RPBE gives ordered Mg0.5Cd0.5O (P-4m2) a calculated band gap of 1.09 eV.
PBE gives a (111)-oriented surface of sodium oxide (Fm-3m) (d_slab = 9.6 Å) a surface energy of 0.38 J/m2.
PBE predicts that a (10-10)-oriented surface of LaY (R-3m) (d_slab = 5.3 Å) has a density of states within about 0.2 eV of the Fermi level of 2.152 states/eV per atom.
SevenNet-0 (machine-learned potential) predicts that a (110)-oriented surface of MoCoSi (F-43m) (d_slab = 3.9 Å) has a surface energy of 1.91 J/m2.
PBE predicts that a (001)-oriented surface of PtNi3 (C2/c) (d_slab = 5.5 Å) has a magnetic moment of 0.66 μB/atom.
In the lab, bulk SiC (β (cubic, 3C), F-43m) shows a band gap of 2.3 eV. LDA gives a (110)-oriented surface of 3C-silicon carbide (H-passivated thin film, t = 6.2 Å) a calculated band gap of 2.38 eV.
PBEsol gives substitutional Al on the Ge site (Al_Ge) (next to 4 Ge) in ordered Ge0.75Sn0.25 (P-4m2) (with 4.17% aluminum) (remark: doubtful: the k-mesh, or the interpolation on it, may be too coarse) a density of states within about 0.4 eV of the Fermi level of 0.170 states/eV per atom.
PBEsol predicts that the (11-20) surface of Si2CGe (P3m1) (6.8 Å film) has an electron affinity of 4.46 eV.